First-principles data

Compound  Space group  Method  net spin moment [Bohr magnetons per atom]
Cs2EuMgSb2  P-4m2  r²SCAN+rVV10  0.00
Li3CrO4  Pc  r²SCAN+U  0.12
Zr3Mn2In  P4/mmm  r2SCAN meta-GGA  0.00
KLiMnBr4  P21/m  r²SCAN+U+rVV10  0.00
Ba3Cr2TaO9  Ama2  r²SCAN+U  0.00
Ti6IrAu  Pm-3  r2SCAN meta-GGA  0.12
Y2MnGe4O12  Cmme  r²SCAN+U  0.00
LaNiScS3  P21/m  r2SCAN meta-GGA  0.00
Cs3PuSb2Te6  C2/m  r²SCAN+rVV10  0.00
KPa2S5  Immm  r²SCAN+rVV10  0.12
Sc2CoNi  P4/mmm  r2SCAN meta-GGA  0.19
Sr2TiWO6  P-1  r²SCAN+U  0.00
RaSrCuO3  C2/m  r²SCAN+U  0.00
LaCuTa2O7Br  P4/mmm  r2SCAN meta-GGA  0.00
La5V3O7S6  Pmmn  r2SCAN meta-GGA  0.19
Tl2MoI6  R-3  r²SCAN+U+rVV10  0.22